Computed values

With rev-vdW-DF2, we obtain for the CH3CCH adsorbate on the Al/Ir-terminated IrAl(110) facet (remark: this method missed its lab check on binding energies) a harmonic free energy of adsorption at 10 Pa (200 °C) of -1.34 eV, a harmonic free energy of adsorption at 10 Pa (300 °C) of -1.07 eV and a harmonic free energy of adsorption at 10 Pa (400 °C) of -0.80 eV. Calculations on a C atom (in CH3Cl2Si; bonded to 3 H and Si) of reacted SiMeCl3 (split into CH3Cl2Si (on Ni) and Cl (on Al and Ni)) on clean (110)-oriented NiAl surface (areal coverage of 1.08 per square nanometer) with r2SCAN on r2SCAN+rVV10 geometries (remark: other products may be lower) yield a Bader charge of C (ground state) of -0.77 e, a Bader charge of C (with the core hole, counting its charge) of -1.41 e and an adsorbate's gain of Bader electrons with the core hole (which overstates the charge transfer) of 0.63. Calculations on an O vacancy next to a H interstitial defect in wurtzite beryllium oxide in P63mc, No. 186 (ground-state structure at each charge state q) with r²SCAN (remark: not checked against measurements) yield a relaxation volume (charge -1, Fermi level at the valence band top) of 3.5 Å³, a relaxation volume (charge -1, Fermi level at the conduction band bottom) of -4.4 Å³, a slope of the formation energy with tensile biaxial strain in the (001) plane (charge -1, Fermi level at the valence band top) of -117 meV/%, a slope of the formation energy with tensile strain under uniaxial stress along [100] (charge -1, Fermi level at the valence band top, minimum over orientations) of -62 meV/% and a slope of the formation energy with tensile strain under uniaxial stress along [100] (charge -1, Fermi level at the valence band top, maximum over orientations) of -35 meV/%. Calculations on the gas-phase electron–SnO2 collision process yielding the SnO⁺ fragment ion, a neutral O atom and 2 free electrons with r2SCAN-D4//ωB97X-D3(BJ) (remark: not checked against measurements) yield a thermochemical threshold energy at 0 K of 12.20 eV. Calculations on Cl atom elimination upon electron attachment to isolated SiCl3(NH3) yielding SiCl2(NH3)⁻ as fragments held weakly together with ωB97M-V//ωB97X-D3(BJ) (remark: not checked against measurements) yield a thermochemical threshold energy at 0 K of 1.71 eV. Calculations on F⁺ fragment ion production via e⁻ + SiFCl2Br → SiCl2Br + F⁺ + 2e⁻ in the gas phase with PBE0-D3(BJ)//ωB97X-D3(BJ) (remark: not checked against measurements) yield a thermochemical threshold energy at 0 K of 23.68 eV. Calculations on Rh(111) with adsorbed Rh(CO)4 with rev-vdW-DF2 (remark: a ligand is bound by another atom than usual) yield a shortest bond from adsorbate Rh to surface Rh of 2.71 Å, a shortest bond from adsorbate C to surface Rh of 1.97 Å, a Rh-O bond length within the adsorbate of 2.38 Å, a longest C-O bond length within the adsorbate of 1.22 Å and a longest Rh-C bond length within the adsorbate of 2.05 Å. Calculations on the reaction TiCpCl3* → TiCpCl2* + Cl* on Si-terminated C54-TiSi2(111) with rev-vdW-DF2 yield a Ti-Cl distance in the transition state (breaking bond) of 3.39 Å, a magnitude of the transition state's imaginary frequency (rigid slab) of 80 cm-1, a net Bader charge on the adsorbate in the transition state of -0.73 e and a zero-point correction to the forward barrier of -0.02 eV. Calculations on a Li interstitial defect in α-quartz silica in P3221, No. 154 with DD-RSH-CAM (remark: a lower state may be missing; the host's gap may be too wide; this method missed its lab check) yield a transition level above valence band (+1/0) of 9.74 eV and a transition level below conduction band (+1/0) of 1.19 eV. With PBEsol ΔSCF on HSE06 geometries, we obtain for a Hf atom (bonded to 5 O at 1.93 to 2.08 Å; 3.4 Å into the amorphous HfO2 from the interface) in a stack of amorphous La2O3 on an amorphous HfO2 substrate (remark: atoms' shifts narrowly missed their lab check; one small model of the interface; the frozen core made Hf's shifts 21% too large in test molecules) a core-level Hf 4f binding-energy shift (relative to the mean line inside the amorphous HfO2) of -0.31 eV, an initial-state part of the Hf 4f shift (relative to the mean line inside the amorphous HfO2) of -0.42 eV and a final-state (screening) part of the Hf 4f shift (relative to the mean line inside the amorphous HfO2) of 0.11 eV. With binary-encounter-Bethe (BEB) theory on Hartree-Fock orbitals with an ωB97M-V threshold, we obtain for gaseous SrF (name: strontium monofluoride) (remark: not checked against measurements) an electron-impact ionization rate coefficient (Maxwellian electrons, kT = 2 eV) of 4.1e-15 m³/s, an electron-impact ionization rate coefficient (Maxwellian electrons, kT = 3 eV) of 1.3e-14 m³/s, an electron-impact ionization rate coefficient (Maxwellian electrons, kT = 5 eV) of 3.5e-14 m³/s and an electron-impact ionization rate coefficient (Maxwellian electrons, kT = 10 eV) of 8.5e-14 m³/s. With HSE06-D3(BJ)//r2SCAN+rVV10 with a ωB97M-V cluster correction, we obtain for the reaction AsH3(g) → AsH2* + H* (dissociative adsorption; AsH2 goes to the Si atom and H to the Ge atom) at two bonded surface atoms (bare Si and bare Ge) on Si(110) with H termination away from the reaction site (surface cell area 1.25 nm²) (remark: not checked against measurements) an adsorption energy before reaction (negative if bound) of -0.87 eV and a reaction energy (from the separated reactants to the product) of -2.22 eV. Calculations on an O atom (bonded to 2 Ga and 1 Zn; to 2 Ga and 2 Zn without the defect; 2.68 Å from the defect) at interstitial H (charge -1; as H on metal; nearest metals Ga at 1.6 Å, Zn at 2.0 Å, Ga at 2.6 Å, Ga at 2.9 Å and Ga at 3.0 Å) in amorphous In-Ga-Zn oxide (In:Ga:Zn = 1:3:2) with HSE06 on r2SCAN geometries (remark: such values missed their lab check; a learned potential made the glass; usually not the lowest form at this charge) yield a quadrupole coupling C_Q of ¹⁷O of 4.24 MHz. Calculations on a Zn interstitial defect in zinc blende aluminum antimonide (μ_i = μ_i(pure element) for every species) with rev-vdW-DF2 with HSE06 band edges (remark: a lower state may be missing; not checked against measurements) yield a formation energy with Fermi level in mid gap of 1.40 eV and a most stable charge with Fermi level in mid gap of 0.00 e. Calculations on a hydroxyl's O at interstitial H (charge +1) in amorphous In-Zn oxide (In:Zn = 1:3) with LAK with a full core hole on r2SCAN geometries (remark: such values missed their lab check; a learned potential made the glass; some sites include a lasting rearrangement of the glass) yield an onset of the O K-edge absorption (where the cross-section reaches 0.25 Mb, with 1 eV broadening, calibrated to ZnO's measured peak, mean over 15 sites) of 533.46 eV, an onset of the O K-edge absorption (where the cross-section reaches 0.25 Mb, with 1 eV broadening, calibrated to ZnO's measured peak, lowest of 15 sites) of 532.92 eV, an onset of the O K-edge absorption (where the cross-section reaches 0.25 Mb, with 1 eV broadening, calibrated to ZnO's measured peak, highest of 15 sites) of 533.96 eV, a scatter (1σ) of the onset of the O K-edge absorption (over 15 sites) of 0.32 eV, an onset of the O K-edge absorption (where the cross-section reaches 0.25 Mb, with 1 eV broadening, calibrated to ZnO's measured peak, mean over the 3 sites where it's bonded to 1 In and 2 Zn) of 533.45 eV and an onset of the O K-edge absorption (where the cross-section reaches 0.25 Mb, with 1 eV broadening, calibrated to ZnO's measured peak, mean over the 9 sites where it's bonded to 3 Zn) of 533.61 eV. With transition-state theory on optB88-vdW//r2SCAN+rVV10, we obtain for the reaction Ru(chd)(CO)3 → C9H7O3Ru* + H* (by C-H scission, on the surface's metal atoms; Ru(chd)(CO)3 = tricarbonyl(1,3-cyclohexadiene)ruthenium) at a full inhibitor layer of butanal (bound by butanal → C4H7O* + ½ H2; 5.6 per nm²), less one molecule per cell, on bare TiN(100) (1.78 nm² cell, gas at 10 Pa) (remark: not checked against measurements; a product has no bond to the surface, and might desorb; assumes that the H is carried off; its electronic state is in doubt; with estimated vibrations) a log10 of the net rate per site in s⁻¹, ignoring competing reactions (150 °C) of -18.1, a log10 of the net rate per site in s⁻¹, ignoring competing reactions (250 °C) of -15.0 and a log10 of the net rate per site in s⁻¹, ignoring competing reactions (350 °C) of -12.9. With r2SCAN + Landauer transport, we obtain for the (120) twinning boundary in the MnP-type phase of NiSi (remark: this method missed its lab check on pure metals' clean boundaries) a specific resistance of 1.77 fΩ m², a mean electron reflection probability of 51.2 % and a Landauer conductance per area of 0.2887 ×10¹⁵ S/m². With r2SCAN+rVV10, we obtain for the band of the rock of CH2 bonded to C and Si (mixed with the bend of NH bonded to two Si; rock of CH2 bonded to two C; the lower in wavenumber of 2 such; one mode per cell) at the reacting site after the step N-H* + Si(nPr)Cl3 → N-Si(nPr)Cl2* + HCl on β-Si3N4(0001) with 6.0 NH2 and 6.0 NH per nm² (1.5 nm² cell) (remark: the product may have lower forms; less sure, as it couples to atoms that were held) a share of the named motion in the band of 42 %. With harmonic transition-state theory on rev-vdW-DF2, we obtain for the reaction Si3H8* → SiH3SiH2* + SiH3* on Ru/Si-terminated CsCl-type RuSi(110) (remark: this method missed its lab check on barriers; the barrier may be too low, as DFT didn't follow the whole path; it probably has a faster way to split) a log10 of the reaction probability per collision from the gas (300 °C) of 0.0. With r²SCAN, we obtain for an O atom (bonded to 2 Ga and 1 Zn; 2.70 Å from the defect) at an O vacancy holding two H (charge +2; as one H on metal and a hydroxyl; the missing O was bonded to 3 Ga; nearest metals Ga at 1.6 Å, Ga at 2.0 Å, Ga at 2.7 Å, Ga at 3.4 Å and Ga at 3.4 Å) in amorphous ternary oxide containing gallium and zinc in a mole ratio of 2 to 1 (remark: not checked against measurements; a learned potential made the glass; includes a lasting rearrangement of the glass; without the cell's charged background, about 0.2 eV higher per unit of positive charge; with the core hole its sign may differ) an initial-state O 1s binding-energy shift (relative to its element's mean in the defect-free film) of 0.21 eV and an initial-state O 1s binding-energy shift (relative to the same atom without the defect) of 0.09 eV. Calculations on gas-phase Co(CO)2(NO)⁺ production via e⁻ + Co(CO)2(NO)(OH2) → Co(CO)2(NO)⁺ + H2O + 2e⁻ with PBE0-D3(BJ)//ωB97X-D3(BJ) (remark: not checked against measurements) yield a thermochemical threshold energy at 0 K of 8.09 eV. With HSE06 ΔSCF on r2SCAN+rVV10 geometries, we obtain for a surface Al atom (bonded to F and 4 O, and to F of the adsorbate; 3.5 Å below the adsorbate-free surface's top heavy atom) beside reacted NF3 (split into NO (with O from the slab, with no bond to the surface) and 3 × F (on Al)) on amorphous Al2O3 surface at a coverage of 7.2 F atoms per nm² (areal coverage of 0.90 per square nanometer) (remark: its lab check passed, but had no case like this; one small patch, and a learned potential made the glass; the surface is metastable, as it has a lower form; its calibration, in a metal, may not carry over; other products may be lower) a core-level Al 2p3/2 binding energy (from the vacuum level of the adsorbate-free surface, calibrated to one measured line) of 81.67 eV. Calculations on solid Ru(C5F5)(C5H5) (C5F5 has SMILES Fc1c(F)c(F)[c-](F)c1F) (molecular solid in P21/m, primitive cell of 2 formula units, assumed to pack like the corresponding iron compound) with PBE0-D4//rev-vdW-DF2 (remark: the same calculation in rev-vdW-DF2 missed its lab check on differences between like compounds; melting and decomposition are ignored; this method overstates metal-organics' vapor pressures, on average over tenfold) yield a log10 of the vapor pressure in Pa (0 °C) of 2.0, a log10 of the vapor pressure in Pa (25 °C) of 3.1, a log10 of the vapor pressure in Pa (50 °C) of 4.0, a log10 of the vapor pressure in Pa (100 °C) of 5.4 and a sublimation temperature at a vapor pressure of 1 Torr of 276 K. Calculations on Na substituting for W in free-standing monolayer 2H-WS2 with rev-vdW-DF2 (remark: such values missed their lab check) yield a transition level above valence band (+1/0) of 0.04 eV, a transition level below conduction band (+1/0) of 1.82 eV, a transition level relative to the vacuum level (+1/0) of -5.89 eV, a transition level above valence band (0/-1) of 0.96 eV, a transition level below conduction band (0/-1) of 0.91 eV and a transition level relative to the vacuum level (0/-1) of -4.97 eV.